First-principles data

We ran r2SCAN on a H$_{i}^{0}$ center in monoclinic PtRu$_{6}$ (space group C2/m, monoclinic) (periodic cell with 35 atoms) and found that its N(E) within ~0.4 eV of E$_{F}$ is 0.952 states/eV per atom. When a neutral Zn vacancy in CuZnF5 (space group C2/c) (28-atom cell, from the pure elements) is calculated with PBEsol (remark: not the ground state; doubtful), the formation energy is 6.7 eV.